Calculations on BaCuAgAs2 (I-4m2, tetragonal) with DFT-r2SCAN yield an absorption cross section per particle volume (C_abs/V) for a small sphere immersed in water, 400 to 700 nm of 17 μm²/μm³ and an absorption cross section per particle volume (C_abs/V) for a small sphere immersed in water, 700 to 1350 nm of 4.1 μm²/μm³.